Within HSE06 hybrid DFT, YMoF6 (#148) is found to have a theoretical smallest valence-to-conduction band separation at the same k-point of 4.65 eV.

Within HSE06 hybrid DFT, Y4Ti3SnO14 (#166) is found to have a theoretical smallest valence-to-conduction band separation at the same k-point of 4.79 eV, a theoretical band gap with SOC of 4.76 eV and a theoretical SOC-corrected minimum direct gap of 4.76 eV.

Within r²SCAN+U, Mn6O5F7 (#1) is found to have a theoretical smallest valence-to-conduction band separation at the same k-point of 0.78 eV.

Within r²SCAN+rVV10, C28H26CuN4O6 (#2) is found to have a theoretical smallest valence-to-conduction band separation at the same k-point of 2.61 eV.

Lu4N2S3 (#12) was studied in HSE06 hybrid DFT, where its theoretical smallest valence-to-conduction band separation at the same k-point equals 2.44 eV and its theoretical band gap with SOC equals 2.37 eV.

Li3RhNp2Se6 (#12) was studied in r2SCAN meta-GGA, where its theoretical smallest valence-to-conduction band separation at the same k-point equals 0.33 eV and its theoretical band gap with SOC equals 0.05 eV.

Within r²SCAN+rVV10, K2BiGaI6 (#146) is found to have a theoretical smallest valence-to-conduction band separation at the same k-point of 1.28 eV and a theoretical band gap with SOC of 0.36 eV.

Within r²SCAN+rVV10, LiAgSnCl4 (Imma) is found to have a theoretical smallest valence-to-conduction band separation at the same k-point of 3.44 eV and a theoretical band gap with SOC of 3.20 eV.